Computed values

Within GGA-PBEsol, a neutral missing calcium atom in AlZn2CaSi in No. 119 (25-atom supercell, elemental reference states) is found to have an E_form of 2.9 eV. Within GGA-PBEsol, a neutral missing rhodium atom in PtRh3 in No. 194 (24-atom supercell, Pt-rich conditions) is found to have an E_form of 1.3 eV. A neutral missing titanium atom in TiSi in No. 65 (32-atom supercell, Ti-rich conditions) was studied in HSE (remark: doubtful: it includes the strain energy of another functional's geometry), where its E_form equals 1.7 eV. A neutral Cu vacancy in HfPdCu in P4/nmm (24-atom cell, from the pure elements) was studied in r²SCAN, where its E_form equals 1.4 eV. Within r²SCAN, neutral interstitial tin in Sn3ZnMgO8 in No. 8 (26-atom supercell, elemental reference states) is found to have an E_form of 4.1 eV. A neutral missing iridium atom in Al4Pd3Ir in No. 146 (32-atom supercell, elemental reference states) was studied in r2SCAN+SOC, where its E_form equals 2.3 eV. Within MACE-MPA-0 (machine-learned potential), neutral antisite nickel on the magnesium sublattice in GaNiMgSr in No. 160 (32-atom supercell, elemental reference states) is found to have an E_form of -0.1 eV. Within PET-OMAD-S+D3(BJ) (machine-learned potential), a neutral missing cadmium atom (next to 1 S and 3 Te) in ordered Cd0.25Zn0.75S0.25Te0.75 in No. 6 (32-atom supercell, elemental reference states) is found to have an E_form of 2.0 eV. Within GGA-PBEsol, neutral antisite cobalt on the phosphorus sublattice in CoPSe in No. 198 (48-atom supercell, elemental reference states) is found to have an E_form of 3.2 eV. A neutral Zr interstitial in ZrWO4 in I41/amd (24-atom cell, from the pure elements) was studied in r²SCAN (remark: doubtful: a label or description may not fit the structure that was computed), where its E_form equals 0.1 eV. A neutral missing arsenic atom in Zn4CsP2As in No. 123 (32-atom supercell, elemental reference states) was studied in r²SCAN (remark: doubtful), where its E_form equals 2.1 eV. Within r²SCAN, neutral antisite magnesium on the zinc sublattice (site 1 of 2) in ordered Mg0.125Cd0.125Zn0.75O in No. 156 (32-atom supercell, elemental reference states) is found to have an E_form of -2.5 eV. A neutral Ni vacancy (site 1 of 4) in Ca3Ni8In in R3m (36-atom cell, from the pure elements) was studied in HSE (remark: doubtful: it includes the strain energy of another functional's geometry), where its E_form equals 1.1 eV. Within PET-OMAD-S (machine-learned potential), a neutral P vacancy in Zr4GaPN2 in P-6m2 (32-atom cell, from the pure elements) is found to have an E_form of 3.0 eV. Within rSCAN, neutral antisite ruthenium on the zirconium sublattice (site 3 of 3) in AlRu6Zr5 in No. 71 (24-atom supercell, elemental reference states) (remark: doubtful: it includes the strain energy of another functional's geometry) is found to have an E_form of 3.0 eV. Within HSE, a neutral missing palladium atom (site 4 of 4) in Bi2Pd9Hf in No. 123 (24-atom supercell, elemental reference states) (remark: doubtful: it includes the strain energy of another functional's geometry) is found to have an E_form of 1.8 eV. Neutral interstitial tantalum in TaTi5C5 in No. 2 (33-atom supercell, elemental reference states) was studied in MACE-MPA-0 (machine-learned potential), where its E_form equals 5.2 eV. Neutral antisite iodine on the chlorine sublattice in ordered InCl0.25I0.75 in No. 65 (32-atom supercell, elemental reference states) was studied in vdW-DF-cx (remark: doubtful: the cell's symmetry or starting geometry may have kept it from a lower structure), where its E_form equals 0.3 eV. Within MACE-MPA-0+D3(BJ) (machine-learned potential), a neutral missing hydrogen atom in ScNaCs2H6 in No. 225 (40-atom supercell, elemental reference states) is found to have an E_form of 0.8 eV. Neutral antisite titanium on the platinum sublattice (site 1 of 2) in Pt2SnTiSe8 in No. 156 (36-atom supercell, elemental reference states) was studied in rVV10, where its E_form equals -1.4 eV. A neutral F vacancy in LiSrCrF6 in P312 (27-atom cell, from the pure elements) was studied in HSE (remark: doubtful: it includes the strain energy of another functional's geometry), where its E_form equals 5.0 eV. A neutral In vacancy (site 4 of 5) in In5GaP3As3 in Cm (36-atom cell, from the pure elements) was studied in vdW-DF-C09 (remark: doubtful: it includes the strain energy of another functional's geometry), where its E_form equals 3.6 eV. Within SevenNet-l3i5 (machine-learned potential), neutral antisite titanium on the iridium sublattice in InIr2Ti in No. 139 (32-atom supercell, elemental reference states) is found to have an E_form of 0.8 eV. Within vdW-DF-cx, a neutral missing aluminum atom (5-fold site) in Al6AuBa in No. 123 (32-atom supercell, elemental reference states) (remark: doubtful: it includes the strain energy of another functional's geometry) is found to have an E_form of 1.5 eV.